Simulation summary

Sr2Cu(PO4)2 (C2/m) / DFT (r2SCAN) / stiffness coefficient c11 134 GPa / stiffness coefficient c12 50.3 GPa / stiffness coefficient c13 41.9 GPa / stiffness coefficient c22 198 GPa / stiffness coefficient c23 28.8 GPa / stiffness coefficient c33 110 GPa
tetragonal PbPd2Er2 (P4/mbm) / DFT (r2SCAN) / stiffness coefficient c11 140 GPa / stiffness coefficient c12 72.9 GPa / stiffness coefficient c13 75.5 GPa / stiffness coefficient c33 125 GPa / stiffness coefficient c44 35.5 GPa / stiffness coefficient c66 32.8 GPa
orthorhombic AuAg2Sr (Cmcm) / DFT (r2SCAN) / stiffness coefficient c11 96.4 GPa / stiffness coefficient c12 43.1 GPa / stiffness coefficient c13 58.7 GPa / stiffness coefficient c22 105 GPa / stiffness coefficient c23 45.5 GPa / stiffness coefficient c33 79.6 GPa
triclinic C5H11N2O5P (P-1) / r²SCAN+rVV10 / stiffness coefficient c11 22.1 GPa / stiffness coefficient c12 21.2 GPa / stiffness coefficient c13 15.5 GPa / stiffness coefficient c22 41.3 GPa / stiffness coefficient c23 19.2 GPa / stiffness coefficient c33 43.4 GPa
Sc5Mg4Hf (P4/mmm) / DFT (r2SCAN) / stiffness coefficient c11 105 GPa / stiffness coefficient c12 10.8 GPa / stiffness coefficient c13 48.9 GPa / stiffness coefficient c33 65.4 GPa / stiffness coefficient c44 58.6 GPa / stiffness coefficient c66 19.1 GPa
monoclinic OsO2F3 (Pc) / r²SCAN+rVV10 / stiffness coefficient c11 38.0 GPa / stiffness coefficient c12 8.8 GPa / stiffness coefficient c13 18.4 GPa / stiffness coefficient c22 42.2 GPa / stiffness coefficient c23 18.2 GPa / stiffness coefficient c33 38.7 GPa
Mn2Rh3Pt4 (C2/m) / DFT (r2SCAN) / stiffness coefficient c11 360 GPa / stiffness coefficient c12 177 GPa / stiffness coefficient c13 138 GPa / stiffness coefficient c22 318 GPa / stiffness coefficient c23 183 GPa / stiffness coefficient c33 343 GPa
monoclinic FeBa3Sb2O6 (C2/m) / r²SCAN+U / stiffness coefficient c46 9.9 GPa
Ca3Pt2Si4 (C2/m) / DFT (r2SCAN) / stiffness coefficient c44 48.7 GPa / stiffness coefficient c55 70.5 GPa / stiffness coefficient c66 45.8 GPa / stiffness coefficient c15 -19.6 GPa / stiffness coefficient c25 -26.8 GPa / stiffness coefficient c35 -38.3 GPa
monoclinic AuMg2Ba8 (C2/m) / DFT (r2SCAN) / stiffness coefficient c44 6.8 GPa / stiffness coefficient c55 6.0 GPa / stiffness coefficient c66 9.9 GPa / stiffness coefficient c15 -2.1 GPa / stiffness coefficient c25 0.7 GPa / stiffness coefficient c35 -1.9 GPa
tetragonal NbTi4N4 (I4/m) / DFT (r2SCAN) / stiffness coefficient c11 510 GPa / stiffness coefficient c12 156 GPa / stiffness coefficient c13 146 GPa / stiffness coefficient c33 465 GPa / stiffness coefficient c44 135 GPa / stiffness coefficient c66 165 GPa
orthorhombic Zn5Pd2Ba (Immm) / DFT (r2SCAN) / stiffness coefficient c11 74.7 GPa / stiffness coefficient c12 35.8 GPa / stiffness coefficient c13 29.9 GPa / stiffness coefficient c22 95.7 GPa / stiffness coefficient c23 37.7 GPa / stiffness coefficient c33 63.0 GPa
Nb6Ni16Ge7 (Fm-3m) / DFT (r2SCAN) / stiffness coefficient c11 344 GPa / stiffness coefficient c12 155 GPa / stiffness coefficient c44 98.2 GPa
Fe5(PO4)4 (P-1) / r²SCAN+U / stiffness coefficient c24 18.3 GPa / stiffness coefficient c25 7.6 GPa / stiffness coefficient c26 0.0 GPa / stiffness coefficient c34 25.5 GPa / stiffness coefficient c35 -2.0 GPa / stiffness coefficient c36 6.4 GPa
Ba2Ag2Zn (C2/m) / DFT (r2SCAN) / stiffness coefficient c11 36.6 GPa / stiffness coefficient c12 20.8 GPa / stiffness coefficient c13 19.8 GPa / stiffness coefficient c22 45.1 GPa / stiffness coefficient c23 21.8 GPa / stiffness coefficient c33 40.2 GPa
rhombohedral Zn2Mg15Sr2 (R-3m) / DFT (r2SCAN) / stiffness coefficient c11 62.4 GPa / stiffness coefficient c12 26.3 GPa / stiffness coefficient c13 14.7 GPa / stiffness coefficient c33 79.2 GPa / stiffness coefficient c44 21.2 GPa / stiffness coefficient c14 -1.0 GPa
tetragonal Pd2SmAs2 (I4/mmm) / DFT (r2SCAN) / stiffness coefficient c11 156 GPa / stiffness coefficient c12 82.8 GPa / stiffness coefficient c13 105 GPa / stiffness coefficient c33 162 GPa / stiffness coefficient c44 41.9 GPa / stiffness coefficient c66 30.6 GPa
tetragonal AlNbIr2 (P4/mmm) / DFT (r2SCAN) / stiffness coefficient c11 478 GPa / stiffness coefficient c12 134 GPa / stiffness coefficient c13 187 GPa / stiffness coefficient c33 422 GPa / stiffness coefficient c44 160 GPa / stiffness coefficient c66 112 GPa
cubic Al2CuTi3N (Fd-3m) / DFT (r2SCAN) / stiffness coefficient c11 330 GPa / stiffness coefficient c12 79.5 GPa / stiffness coefficient c44 126 GPa
triclinic C16H10CdCl2N10S2 (P-1) / r²SCAN+rVV10 / stiffness coefficient c11 21.7 GPa / stiffness coefficient c12 10.2 GPa / stiffness coefficient c13 9.7 GPa / stiffness coefficient c22 12.0 GPa / stiffness coefficient c23 7.0 GPa / stiffness coefficient c33 53.6 GPa
tetragonal Ir9Ta2Sc (P4/mmm) / DFT (r2SCAN) / stiffness coefficient c11 500 GPa / stiffness coefficient c12 227 GPa / stiffness coefficient c13 225 GPa / stiffness coefficient c33 490 GPa / stiffness coefficient c44 239 GPa / stiffness coefficient c66 247 GPa
orthorhombic Ir3SrSi2 (Imma) / DFT (r2SCAN) / stiffness coefficient c44 116 GPa / stiffness coefficient c55 91.2 GPa / stiffness coefficient c66 89.0 GPa
NbPtAu (Cmcm) / DFT (r2SCAN) / stiffness coefficient c44 78.9 GPa / stiffness coefficient c55 51.5 GPa / stiffness coefficient c66 67.9 GPa
tetragonal Al4Ga3PdCa2 (P-4m2) / DFT (r2SCAN) / stiffness coefficient c11 113 GPa / stiffness coefficient c12 44.2 GPa / stiffness coefficient c13 49.4 GPa / stiffness coefficient c33 139 GPa / stiffness coefficient c44 36.6 GPa / stiffness coefficient c66 34.1 GPa